Computed values

Q: What does PBEsol on HSE06 geometries give for a Si–Ge defect pair (SiAl–GeAl) in α-alumina (R-3c) (charge +1, spin 1/2, about C1 symmetry, nucleus: O with 3 Al at 1.85 to 1.97 Å and 1 Ge at 1.94 Å, 1.94 Å from the atom with the most spin) (remark: this charge is never the stable one; the sign means little, as η is near 1)?
A: The ¹⁷O quadrupole coupling constant is 2.44 MHz.

Q: What does B2GP-PLYP-D3(BJ)//ωB97X-D3(BJ) give for the gas-phase dissociative ionization e⁻ + Hf(OMe)4(PMe3) → Hf(OMe)3(PMe3)⁺ + OCH3 + 2 e⁻ (remark: not checked against measurements)?
A: The thermodynamic threshold (T = 0 K) is 8.90 eV.

Q: What does rev-vdW-DF2 give for SiH2Cl2 on the bare RuO2(110) surface (molecularly adsorbed at 0.85 per nm²) (remark: the same calculation in r2SCAN+rVV10 missed its lab check; at best metastable, as a reacted form is lower in r2SCAN+rVV10)?
A: The Ead (negative values indicate attraction to the surface) is -1.22 eV.

Task: estimate the ωB97M-V/SMD//B3LYP-D4 result for the first transition state in the aqueous cleavage of the Si-O bond of Si(C(CH3)3)(OH)2-OSiH3 (a cluster model of a low-k film or a silane's monolayer) by acid hydrolysis with H3O⁺ (3 further explicit waters, etchant at 1 mol/L, associative path; at this point: Si-O forms and 2 H transfers).
Answer: Si(central)–O(leaving) Wiberg index 0.47, partial charge on the central Si from IAO population analysis 1.76 e, IAO atomic charge on the departing O atom -0.86 e and forming-bond Si–O Wiberg index 0.32

Task: estimate the PBEsol result for the band of the skeletal bend at CH bonded to two C and Ru (mixed with the bend of CH bonded to two C and Ru; skeletal bend at Ru bonded to five C and two O; the higher in wavenumber of 2 such; one mode per cell) at the reacting site before the step O-Ru(C5H5)* + H2O → O-Ru(OH)* + CpH (earlier: RuCp2 binds at O-H and loses Cp as CpH) on α-cristobalite SiO2(101) slab bearing 4.9 single silanols (≡Si-OH) per square nanometer of surface (computational cell 1.6 nm² in area) (remark: such values missed their lab check in r2SCAN+rVV10).
Answer: harmonic frequency 795 1/cm

Task: estimate the HISS result for a Fe-for-La substitution (FeLa) in hexagonal lanthanum oxide (P-3m1) (total magnetization (μB): 4 for q = -1, 3 for q = -2) (remark: it has rearranged away from the named sites; a lower electronic state was found; the carrier changes its orbital on the way; a real capture probably passes through an excited state; one vibration describes it poorly; other motions may carry the capture; the host also self-traps holes; such barriers missed their lab check, and real ones can be far lower).
Answer: Marcus barrier for hole capture in charge state -2 1.88 eV

Task: estimate the r2SCAN result for an O atom (bonded to 2 In and 1 Ga; 2.38 Å from the defect) at interstitial H (charge -1; as H on metal; nearest metals Ga at 1.7 Å, In at 1.8 Å, Ga at 2.7 Å, In at 3.1 Å and Ga at 3.3 Å) in amorphous In-Ga oxide (In:Ga = 1:1) (remark: such values missed their lab check; a learned potential made the glass; usually not the lowest form at this charge; includes a lasting rearrangement of the glass).
Answer: C_Q(¹⁷O) 4.90 MHz and quadrupolar asymmetry parameter ηQ 0.55

Task: estimate the r²SCAN ΔSCF on r²SCAN+rVV10 geometries result for an F atom (bonded to Mo; F-Mo 1.81 Å; one of 2 alike) of intact adsorbed MoF6 on bare monoclinic-phase HfO2 (001) substrate (adsorption density 0.95 nm⁻²) (remark: not checked against measurements; the surface is metastable, as it has a lower form; partly dissociated, with a bond stretched by over 18%; at best metastable, as a reacted form is lower; a bond of the surface opens; less sure, as electrons probably drifted into a level that the hole pulls down).
Answer: EB(F 1s) − EB(F 1s, F bonded to Mo in MoF6 gas) -1.86 eV and final-state term of ΔBE(F 1s) vs. gas-phase MoF6 (reference F bonded to Mo) -1.63 eV

Q: What does r²SCAN+rVV10 give for the band of the bend of NH bonded to Al and Hf (mixed with the rock of NH2 bonded to Al; the lower in wavenumber of 2 such; one mode per cell) at the reacting site after the step N-H* + Hf(NMe2)4 → N-Hf(NMe2)3* + HNMe2 on (10-10) face of AlN whose topmost Al atoms each carry one NH2 and whose topmost N atoms each carry one H (computational cell 0.9 nm² in area) (remark: not checked against measurements; noisy force constants; the product may have lower forms)?
A: The infrared band strength per cell for out-of-plane polarisation is 5.2 km/mol.

Q: What does r2SCAN give for a Zn atom (with a share of the trapped electrons; neighbours O at 2.00, 2.09 and 2.14 Å; nearest metal Zn at 2.47 Å; 1.85 Å from the defect) at an O vacancy holding one H (charge -1; as H on metal; the missing O was bonded to 1 In and 3 Zn; nearest metals Zn at 1.5 Å, Zn at 1.9 Å, In at 2.2 Å, Zn at 2.7 Å and Zn at 2.9 Å) in a-In-Zn-O (cation ratio In:Zn = 1:3) (remark: such values missed their lab check; a learned potential made the glass; it may ionize in a larger cell; metals trap two of the electrons, and in HSE06 such forms are almost never as stable as charge +1)?
A: The nuclear quadrupole coupling constant C_Q of ⁶⁷Zn is 42.0 MHz and the quadrupolar asymmetry parameter ηQ is 0.20.

Q: What does r2SCAN give for a Cu-for-Hf substitution (CuHf) in hafnium silicate (I4_1/amd) (total magnetization (μB): 4 for q = +1, 3 for q = 0) (remark: the same atoms are lower as another defect; the spin is unsure; one charge would lose its carrier to a band; this method missed its lab check)?
A: The ε(0/+) − Ev is -0.09 eV and the Ec − ε(0/+) is 6.09 eV.

Q: What does B3LYP-D4/C-PCM give for the first transition state in the aqueous cleavage of the Si-C bond of Si(OSiH3)(OH)2-CH3 (a cluster model of a low-k organosilicate) by HF with H3O⁺ (3 further explicit waters, etchant at 1 mol/L, its parts already together, associative path; at this point: Si-F forms and H transfer)?
A: The Si(central)–C(leaving) bond length is 1.845 Å, the abs(ν_imag) is 206 1/cm, the length of the forming Si–F bond is 2.262 Å and the angle between the forming bond and the leaving-group bond is 85 deg.